According to DFT-LDA, Au5InGe (P4/mmm) (remark: doubtful: it includes the strain energy of another functional's geometry) has a formation energy of -0.02 eV per atom.
According to MS2, MgIn2Se4 (magnesium indium selenide) (P-42m) has a formation energy of -0.79 eV per atom.
According to PET-MAD-S 1.6 (machine-learned potential), BaHfF6 (R-3m) has a formation energy of -4.18 eV per atom.
At the SevenNet-0+D3(BJ) (machine-learned potential) level, pyrophyllite dehydroxylate (Al2Si4O11) shows a formation energy of -2.90 eV per atom.
At the AM05 level, Sr2AlNbO6 (strontium aluminum niobate) (I4/m) (remark: doubtful: it includes the strain energy of another functional's geometry) shows a formation energy of -2.98 eV per atom.
At the MS1 level, In5P3S3 (Pmm2) shows a formation energy of -0.38 eV per atom.
At the HSE06 hybrid DFT level, Al3Ga4N7 (R3m) shows a formation energy of -0.61 eV per atom.
At the OFR2 level, Ba3CaSe4 (Pm-3m) shows a formation energy of -2.13 eV per atom.
At the r2SCAN+SOC level, In3Ag4Au (P-6m2) shows a formation energy of 0.04 eV per atom.
At the DFT-LDA level, Ba2Bi2O2Te3 (C2/m) (remark: doubtful: it includes the strain energy of another functional's geometry) shows a formation energy of -1.51 eV per atom.
At the r2SCAN meta-GGA level, ordered Zr2Ge0.5Si0.5 (I422) shows a formation energy of -0.82 eV per atom.
According to DFT-LDA, ordered BiSe0.5S0.5 (R3m) has a formation energy of -0.16 eV per atom.
According to WC, SnNiSc (P63mc) (remark: doubtful: it includes the strain energy of another functional's geometry) has a formation energy of -0.68 eV per atom.
At the MACE-MPA-0 (machine-learned potential) level, InScSe2 (P63/mmc) shows a formation energy of -1.20 eV per atom.
According to HSE06 hybrid DFT, AgScSrS3 (Cmcm) has a formation energy of -1.66 eV per atom.
At the GGA-PBEsol level, Ga2Mg6N (Fm-3m) shows a formation energy of -0.28 eV per atom.
At the GGA-PBEsol level, CaCo2SiP (I4mm) shows a formation energy of -0.84 eV per atom.
According to DFT-LDA, AgScSe2 (P-421m) has a formation energy of -1.09 eV per atom.
According to r2SCAN meta-GGA, CuKS (P-6m2) has a formation energy of -0.85 eV per atom.
According to SevenNet-l3i5 (machine-learned potential), NiCu (Pmma) has a formation energy of 0.03 eV per atom.
At the HSE06 hybrid DFT level, TaZnSi2 (P4/mmm) (remark: doubtful: it includes the strain energy of another functional's geometry) shows a formation energy of 0.14 eV per atom.
At the r2SCAN+D3(BJ) level, ordered ZrTe0.5Se0.5 (Imma) shows a formation energy of -1.21 eV per atom.
According to MACE-MPA-0 (machine-learned potential), ZrSbSe (Immm) has a formation energy of -0.92 eV per atom.
At the r2SCAN+SOC level, BiLaRb2Te2S2 (P2/m) shows a formation energy of -1.33 eV per atom.